Simulation summary

| compound | space group | case | theory | result |
|---|---|---|---|---|
| Ga2NSb | P3m1 | at 10 GPa | DFT-PBEsol | lowest optical phonon at the zone centre (negative if imaginary) 35.16 cm⁻¹ |
| Ag2Cs3I | No. 123 | - | DFT-r2SCAN | bulk modulus 10 GPa |
| Ga3HgIr4 | No. 123 | - | PET-MAD-S 1.6 (machine-learned potential) | bulk modulus 204 GPa |
| Al3In4P5As2 | No. 160 | - | DFT-HSE06 | calculated band gap 1.76 eV |